Simulation summary

Q: What does DFT-r2SCAN give for In₅Ag₄La₂ (#71)?
A: The La 5d PDOS at EF (states/eV/La atom) is 0.71, the La 4f PDOS at EF (states/eV/La atom) is 0.10, the Ag 4d PDOS at EF (states/eV/Ag atom) is 0.045, the In 5s PDOS at EF (states/eV/In atom) is 0.061 and the In 5p PDOS at EF (states/eV/In atom) is 0.36.

Task: estimate the r2SCAN+U shifted to the HSE06 gap result for stibivanite-2O (VSb₂O₅).
Answer: na(589 nm) 2.16, nb(589 nm) 2.13 and refractive index for 589 nm light polarised parallel to the c-axis 2.16

Q: What does DFT-r2SCAN give for VHfB₄ (#191)?
A: The average Bader volume per Hf atom is 11.2 Å3, the average Bader volume per V atom is 8.2 Å3 and the average Bader volume per B atom is 8.4 Å3.

Task: estimate the DFT-r2SCAN result for CrNi9Zn2 (P4/mmm).
Answer: CIELAB lightness 87, color coordinate a* 0.00, b* coordinate in CIELAB colour space 6 and C*ab 6

Task: estimate the DFT-r2SCAN result for Ir₆CaSi₄ (#187).
Answer: average Bader volume per Ca atom 11.8 Å3, average Bader volume per Ir atom 18.8 Å3 and average Bader volume per Si atom 9.1 Å3

Q: What does DFT-r2SCAN give for Co₂FeMn (#44)?
A: The Mn 3d PDOS at EF (states/eV/Mn atom) is 0.33, the Fe 3d PDOS at EF (states/eV/Fe atom) is 0.37 and the Co 3d PDOS at EF (states/eV/Co atom) is 0.28.

Q: What does DFT-r2SCAN give for Nb3Ru4Zn (P4/mmm) (remark: metallic, and in good metals electrons carry most of the heat)?
A: The B/G is 2.48, the longitudinal acoustic velocity is 6.06 km s⁻¹, the transverse speed of sound is 3.10 km s⁻¹, the Debye-averaged speed of sound is 3.47 km s⁻¹, the Debye temp. is 418 K and the minimum lattice contribution to the thermal conductivity is 1.1 W/mK.

Q: What does r2SCAN+rVV10 give for CuLaSrTeSe₂ (#63)?
A: The electron effective mass along [100] is 0.40 m0, the conduction-band effective mass along c is 1.0 m0 and the electron mass parallel to the b-axis is 1.5 m0.

Q: What does DFT-r2SCAN give for MgInAlO4 (P4122)?
A: The volume is 11 A^3/atom.

Task: estimate the r2SCAN+U+rVV10 result for struvite-type NH₄NiPO₄·6H₂O.
Answer: electron density-of-states effective mass 14 m0, NC (300 K) 1.3e+21 cm^-3, energy separation to the next conduction band of the same spin 0.00 eV, energy separation to the opposite-spin conduction band minimum 0.25 eV, hole effective mass 4.7 m0 and density of states effective mass of holes 2.8 m0

Q: What does DFT-r2SCAN give for PbKO₂ (#2)?
A: The NN Pb–O separation is 2.14 Å and the NN K–O separation is 2.69 Å.

Q: What does DFT-r2SCAN give for Zr₂BeSrN₄ (#63)?
A: The NN Be–N separation is 1.72 Å, the NN Zr–N separation is 2.18 Å and the NN Sr–N separation is 2.65 Å.